Calculated properties

r2SCAN, for the best-conducting or the mean polarisation run on lithium zirconium selenide LiZrSe2 (space group No. 164) finished: photon energy at which transitions between bands give an ε2 of 1 for the best-conducting or the mean polarisation = 0.58 eV, energy of the lowest plasmon for the best-conducting or the mean polarisation = 1.59 eV
r2SCAN, for the best-conducting or the mean polarisation run on Mg3TaO2N2 (space group R-3m) finished: photon energy at which transitions between bands give an ε2 of 1 for the best-conducting or the mean polarisation = 2.82 eV, energy of the lowest plasmon for the best-conducting or the mean polarisation = 2.01 eV